formula & case & functional & remark & shift of the onset of the O K-edge absorption (relative to the same atom without the defect) [eV] & shift of the centroid of the O K-edge absorption (relative to the same atom without the defect) [eV] \\
\hline
amorphous InGaZnO4 of low density (5.53 g/cm³) & O atom (neighbours In at 2.07 Å (which has 6 O), In at 2.10 Å (5 O), In at 2.12 Å (5 O); 2.43 Å from the defect) at an O vacancy (charge +2; the missing O was bonded to 2 In, 1 Ga and 1 Zn; nearest metals Zn at 2.2 Å, In at 2.5 Å, In at 2.6 Å, Ga at 3.0 Å and Ga at 3.3 Å) & r2SCAN with a full core hole & such values missed their lab check; a learned potential made the glass; includes a lasting rearrangement of the glass & -0.61 & -0.27 \\